Simulation summary

- HCHO(ads) → CH2(ads) + O(ads) on NiSi2(111) (Si termination, Si precoverage 15.6 nm⁻²), 1.15 nm² cell: rev-vdW-DF2 (remark: the surface itself rearranges; the layer rearranges into a lower form than its reference; the barrier may be too low, as DFT didn't follow the whole path) C-O bond length in the transition state (breaking bond) 2.34 Å, ν‡ (magnitude of the imaginary frequency, fixed slab) 142 cm⁻¹, Bader charge on the adsorbate in the transition state (net) -1.97 e, ZPE correction to the forward barrier -0.10 eV
- magnesium cadmium telluride Mg3CdTe4 in P-43m, cubic, scandium-for-cadmium substitution (ScCd), an ordered alloy, with the pure elements as reservoirs: r²SCAN+rVV10 with HSE06 band edges (remark: not checked against measurements) defect formation energy E^f for a mid-gap Fermi level -1.30 eV, preferred defect charge q with the electron chemical potential at mid-gap 1 e